Simulation summary

Calculations on the complex formed by indium on the gallium site and iron on the gallium site in wurtzite GaN (charge 0, spin 5/2, about Cs symmetry, nucleus: N with 2 Ga at 1.93 Å, 1 Fe at 1.95 Å and 1 In at 2.10 Å, 1.95 Å from the atom with the most spin) with hybrid DFT (HSE06) yield a ¹⁴N isotropic hyperfine coupling constant of 5.80 MHz, a ¹⁴N anisotropic hyperfine constant b (A∥ = a + 2b) of 0.90 MHz, a ¹⁴N NQCC of -0.67 MHz, a ηQ of 0.04, a Voronoi spin population of the atom of 0.176 electrons and a site-projected net spin of s character (PAW sphere) of 0.011 electrons.

With DFT (r2SCAN), we obtain for an O atom (bonded to 2 In and 1 Zn at 1.92 to 2.12 Å) in amorphous oxide of In and Zn in the atomic ratio 5:1 (defect-free, quenched sample 5) (remark: such values missed their lab check; a learned potential made the glass) an electric quadrupole coupling constant C_Q of the O-17 nucleus of 3.85 MHz and an asymmetry parameter η of the electric field gradient tensor of 0.65.